First-principles data

Q: What does DFT-r2SCAN give for a substitutional arsenic impurity at the sulfur site (AsS) (next to 5 Gd) in GdS2 (space group No. 14) (sublattice concentration 1/16) (remark: doubtful: the run may have ended in a false, metastable or unconverged electronic or spin state)?
A: The total magnetic moment per cell is 56.99 Bohr magnetons.

Q: What does DFT-r2SCAN give for the (11-20) face of HfZrCu6 (space group No. 148) (7.4 Å thick layer)?
A: The work function Φ is 4.73 eV.